Calculated properties

With GGA-PBEsol, we obtain for the W-Ru compound WRu11 (R32, rhombohedral) a mean density of states in a window of roughly ±0.4 eV centred on E_F of 0.890 states/eV per atom.